Calculated properties

| Compound | System | Theory | Remark | ΔG⦵ at 25 °C [kJ/mol] |
|---|---|---|---|---|
| aqueous conversion of [Ti(C6H4O2)(OH)(H2O)4]⁺ (pentagonal bipyramidal, singlet, ligand bound by 2 phenolic O) to [Ti(C6H4O2)(OH)(H2O)3]⁺ (octahedral, singlet, ligand bound by 2 phenolic O) | balanced by liquid water; ligand, in any protonation state: catecholate | PBE0-D3(BJ)/SMD//B3LYP-D4 with no outer waters | not checked against measurements | -15.3 |
| aqueous conversion of [Te(H2PO4)(OH)3(H2O)] (square pyramidal, singlet, ligand bound by 1 phosphoryl O, protonated at phosphoryl O ×2) to [Te(H2PO4)(OH)3(H2O)2] (octahedral, singlet, ligand bound by 1 phosphoryl O, protonated at phosphoryl O ×2) | balanced by liquid water; ligand, in any protonation state: phosphate | ωB97M-V/SMD//B3LYP-D4 with 12 explicit outer waters and a learned potential's vibrations | not checked against measurements; unsure by about 10 kJ/mol | 1.0 |